First-principles data

At the G0W0@ωB97X-D3(BJ)//ωB97X-D3(BJ) level, gaseous Zr(OtBu)3 (name: tris(tert-butoxo)zirconium) (remark: not checked against measurements) shows a binding energy of occupied level 7 counted down from the HOMO, degenerate levels counted once of 13.9 eV, a binding energy of occupied level 8 counted down from the HOMO, degenerate levels counted once of 15.3 eV, a binding energy of occupied level 9 counted down from the HOMO, degenerate levels counted once of 15.7 eV, a binding energy of occupied level 10 counted down from the HOMO, degenerate levels counted once of 18.0 eV, a binding energy of occupied level 11 counted down from the HOMO, degenerate levels counted once of 18.3 eV and a binding energy of occupied level 12 counted down from the HOMO, degenerate levels counted once of 22.3 eV.

According to G0W0@ωB97X-D3(BJ)//ωB97X-D3(BJ), gaseous Sn(acac) (name: (acetylacetonato)tin) (remark: not checked against measurements) has a binding energy of occupied level 7 counted down from the HOMO, degenerate levels counted once of 12.5 eV, a binding energy of occupied level 8 counted down from the HOMO, degenerate levels counted once of 12.7 eV, a binding energy of occupied level 9 counted down from the HOMO, degenerate levels counted once of 13.4 eV, a binding energy of occupied level 10 counted down from the HOMO, degenerate levels counted once of 13.9 eV, a binding energy of occupied level 11 counted down from the HOMO, degenerate levels counted once of 14.6 eV and a binding energy of occupied level 12 counted down from the HOMO, degenerate levels counted once of 14.7 eV.

At the G0W0@ωB97X-D3(BJ)//ωB97X-D3(BJ) level, gaseous CBrI2 (name: bromodiiodomethyl radical) (remark: not checked against measurements) shows a binding energy of occupied level 7 counted down from the HOMO, degenerate levels counted once of 11.0 eV, a binding energy of occupied level 8 counted down from the HOMO, degenerate levels counted once of 12.4 eV, a binding energy of occupied level 9 counted down from the HOMO, degenerate levels counted once of 13.4 eV, a binding energy of occupied level 10 counted down from the HOMO, degenerate levels counted once of 13.9 eV, a binding energy of occupied level 11 counted down from the HOMO, degenerate levels counted once of 14.1 eV and a binding energy of occupied level 12 counted down from the HOMO, degenerate levels counted once of 14.4 eV.

At the G0W0@ωB97X-D3(BJ)//ωB97X-D3(BJ) level, gaseous PtHMe3 (name: hydridotrimethylplatinum) (remark: not checked against measurements) shows a binding energy of occupied level 7 counted down from the HOMO, degenerate levels counted once of 13.0 eV, a binding energy of occupied level 8 counted down from the HOMO, degenerate levels counted once of 14.3 eV, a binding energy of occupied level 9 counted down from the HOMO, degenerate levels counted once of 14.9 eV, a binding energy of occupied level 10 counted down from the HOMO, degenerate levels counted once of 15.3 eV, a binding energy of occupied level 11 counted down from the HOMO, degenerate levels counted once of 21.0 eV and a binding energy of occupied level 12 counted down from the HOMO, degenerate levels counted once of 22.6 eV.

According to G0W0@ωB97X-D3(BJ)//ωB97X-D3(BJ), gaseous ZnPh (name: phenylzinc) (remark: not checked against measurements) has a binding energy of occupied level 7 counted down from the HOMO, degenerate levels counted once of 13.4 eV, a binding energy of occupied level 8 counted down from the HOMO, degenerate levels counted once of 14.4 eV, a binding energy of occupied level 9 counted down from the HOMO, degenerate levels counted once of 14.7 eV, a binding energy of occupied level 10 counted down from the HOMO, degenerate levels counted once of 15.3 eV, a binding energy of occupied level 11 counted down from the HOMO, degenerate levels counted once of 16.6 eV and a binding energy of occupied level 12 counted down from the HOMO, degenerate levels counted once of 16.8 eV.

At the G0W0@ωB97X-D3(BJ)//ωB97X-D3(BJ) level, gaseous CHFClI (name: chlorofluoroiodomethane) shows a binding energy of occupied level 7 counted down from the HOMO, degenerate levels counted once of 17.6 eV and a binding energy of occupied level 8 counted down from the HOMO, degenerate levels counted once of 18.8 eV.

According to G0W0@ωB97X-D3(BJ)//ωB97X-D3(BJ), gaseous Ta(NtBu)(NMe2) (name: (tert-butylimido)(dimethylamido)tantalum) (remark: not checked against measurements) has a binding energy of occupied level 7 counted down from the HOMO, degenerate levels counted once of 12.9 eV, a binding energy of occupied level 8 counted down from the HOMO, degenerate levels counted once of 13.6 eV, a binding energy of occupied level 9 counted down from the HOMO, degenerate levels counted once of 13.7 eV, a binding energy of occupied level 10 counted down from the HOMO, degenerate levels counted once of 14.3 eV, a binding energy of occupied level 11 counted down from the HOMO, degenerate levels counted once of 15.0 eV and a binding energy of occupied level 12 counted down from the HOMO, degenerate levels counted once of 15.1 eV.

According to G0W0@ωB97X-D3(BJ)//ωB97X-D3(BJ), gaseous MoBr2(CO) (name: dibromo(carbonyl)molybdenum) (remark: not checked against measurements) has a binding energy of occupied level 7 counted down from the HOMO, degenerate levels counted once of 11.0 eV, a binding energy of occupied level 8 counted down from the HOMO, degenerate levels counted once of 11.3 eV, a binding energy of occupied level 9 counted down from the HOMO, degenerate levels counted once of 11.7 eV, a binding energy of occupied level 10 counted down from the HOMO, degenerate levels counted once of 12.2 eV, a binding energy of occupied level 11 counted down from the HOMO, degenerate levels counted once of 12.3 eV and a binding energy of occupied level 12 counted down from the HOMO, degenerate levels counted once of 12.7 eV.

At the G0W0@ωB97X-D3(BJ)//ωB97X-D3(BJ) level, gaseous BH2(OSiMe3) (name: (trimethylsiloxy)borane) shows a binding energy of occupied level 7 counted down from the HOMO, degenerate levels counted once of 14.4 eV, a binding energy of occupied level 8 counted down from the HOMO, degenerate levels counted once of 14.7 eV, a binding energy of occupied level 9 counted down from the HOMO, degenerate levels counted once of 14.9 eV, a binding energy of occupied level 10 counted down from the HOMO, degenerate levels counted once of 15.1 eV, a binding energy of occupied level 11 counted down from the HOMO, degenerate levels counted once of 15.9 eV and a binding energy of occupied level 12 counted down from the HOMO, degenerate levels counted once of 18.8 eV.

At the G0W0@ωB97X-D3(BJ)//ωB97X-D3(BJ) level, gaseous SnBr (name: tin monobromide) (remark: not checked against measurements) shows a binding energy of occupied level 7 counted down from the HOMO, degenerate levels counted once of 23.5 eV.

At the G0W0@ωB97X-D3(BJ)//ωB97X-D3(BJ) level, gaseous Ti(OMe)4(OMe2) (name: (dimethyl ether)tetramethoxotitanium) (remark: not checked against measurements) shows a binding energy of occupied level 7 counted down from the HOMO, degenerate levels counted once of 14.3 eV, a binding energy of occupied level 8 counted down from the HOMO, degenerate levels counted once of 14.4 eV, a binding energy of occupied level 9 counted down from the HOMO, degenerate levels counted once of 14.8 eV, a binding energy of occupied level 10 counted down from the HOMO, degenerate levels counted once of 14.9 eV, a binding energy of occupied level 11 counted down from the HOMO, degenerate levels counted once of 14.9 eV and a binding energy of occupied level 12 counted down from the HOMO, degenerate levels counted once of 15.1 eV.

According to G0W0@ωB97X-D3(BJ)//ωB97X-D3(BJ), gaseous Ru(C6H6)(chd) (name: (benzene)(1,3-cyclohexadiene)ruthenium) (remark: not checked against measurements) has a binding energy of occupied level 7 counted down from the HOMO, degenerate levels counted once of 10.6 eV, a binding energy of occupied level 8 counted down from the HOMO, degenerate levels counted once of 11.3 eV, a binding energy of occupied level 9 counted down from the HOMO, degenerate levels counted once of 12.0 eV, a binding energy of occupied level 10 counted down from the HOMO, degenerate levels counted once of 12.7 eV, a binding energy of occupied level 11 counted down from the HOMO, degenerate levels counted once of 13.1 eV and a binding energy of occupied level 12 counted down from the HOMO, degenerate levels counted once of 13.2 eV.